First-principles data

tetragonal HfZrN<sub>2</sub>O (100) (space group No. 107), 8.0 Å thin film / GGA-PBEsol / theoretical bandgap energy 2.30 eV
monoclinic Sb<sub>2</sub>SeTe<sub>2</sub> (space group No. 12), 2D slab, number of layers: 2 / r2SCAN+D3(BJ) / ionization energy 5.00 eV
rhombohedral Pd<sub>2</sub>NiAu (11-20) (space group No. 166), 4.1 Å thin film / HSE12s (remark: doubtful: it includes the strain energy of another functional's geometry) / surface energy γ 1.56 J/m2
InGaSb2 (space group C222), Zn substituting for In (site 2 of 2), 1 in 9 / r2SCAN+SOC (remark: doubtful: the cells may differ in a second way, such as a distortion that only some of them made, so their differences needn't come from the stated change) / D(E) averaged from about 0.4 eV below to about 0.4 eV above E<sub>F</sub> 0.396 states/eV per atom
FePd6In (space group P4/mmm), Tl substituting for In, 1 in 4 / OFR2 (remark: doubtful: it includes the strain energy of another functional's geometry) / substitutional energy 1.00 eV
cubic CoNiCuAl (110) (space group No. 216), 7.9 Å thin film / r²SCAN (remark: doubtful: it includes the strain energy of another functional's geometry) / surface energy γ 1.83 J/m2
Ta4FeP (space group P4/mcc), neutral Fe-on-Ta antisite, 24-atom cell / r2SCAN+rVV10 / D(E) averaged from about 0.4 eV below to about 0.4 eV above E<sub>F</sub> 0.719 states/eV per atom / near-E<sub>F</sub> spin polarization 0.49 % / net spin magnetization integrated over the cell 1.205 Bohr magnetons / largest single-site spin moment (m<sub>max</sub>) 2.794 Bohr magnetons
orthorhombic Mg<sub>2</sub>In<sub>5</sub>Bi (100) (space group No. 55), 6.8 Å thin film / GGA-PBEsol (remark: doubtful: the cells may differ in a second way, such as a distortion that only some of them made, so their differences needn't come from the stated change) / surface energy γ 0.44 J/m2
monoclinic CaPS<sub>3</sub> (space group No. 14), substitutional germanium impurity at the phosphorus site, 1 of 8 replaced / GGA-PBEsol / net spin magnetization integrated over the cell 0.989 Bohr magnetons / largest single-site spin moment (m<sub>max</sub>) 0.080 Bohr magnetons
monoclinic HfZr<sub>2</sub>S<sub>2</sub>Te<sub>4</sub> (space group No. 8) / r2SCAN+D3(BJ) / ρ<sub>calc</sub> 6.056 g/cm³ / mean nearest-neighbour (NN) spacing 2.700 Å / lattice constant a 14.79 Å / lattice constant b 3.863 Å / lattice constant c 9.417 Å / β angle of the conventional unit cell 107.6 °
orthorhombic Ti<sub>4</sub>MoSi<sub>3</sub> (space group No. 65), neutral vacant titanium site, 32-atom host supercell, chemical potentials taken from the elemental phases / HSE (remark: doubtful: it includes the strain energy of another functional's geometry) / E<sub>f</sub> 1.76 eV
rhombohedral Zn<sub>7</sub>S<sub>6</sub>Se (space group No. 160), neutral vacant zinc site (site 2 of 7), 42-atom supercell / DD-RSH-CAM (remark: doubtful: the moment doesn't fit the electron count, so bands are partly filled on this k-mesh) / theoretical largest gap near E<sub>F</sub> 2.560 eV / theoretical HOMO-LUMO gap 0.000 eV / net spin magnetization integrated over the cell 1 Bohr magnetons / largest single-site spin moment (m<sub>max</sub>) 0.368 Bohr magnetons
ZnAl2O4 spinel (space group Fd-3m), Mo substituting for Al, 1 in 8 / GGA-PBEsol / net spin magnetization integrated over the cell 3 Bohr magnetons / largest single-site spin moment (m<sub>max</sub>) 1.827 Bohr magnetons
ZrMnGe, (001) film, about 14 Å thick (on the ordered crystal's own axes), with Ta for the outermost Zr / GGA-PBEsol / D(E) averaged from about 0.2 eV below to about 0.2 eV above E<sub>F</sub> 0.675 states/eV per atom / near-E<sub>F</sub> spin polarization 27.19 % / largest single-site spin moment (m<sub>max</sub>) 0.268 Bohr magnetons
trigonal Ba<sub>2</sub>PdSn<sub>6</sub> (space group No. 164) / GGA-PBEsol / V/N 27.5 Å^3/atom
C15 TiCo2 (space group Fd-3m), Hf substituting for Co, 1 in 16 / r2SCAN+rVV10 / D(E) averaged from about 0.4 eV below to about 0.4 eV above E<sub>F</sub> 1.308 states/eV per atom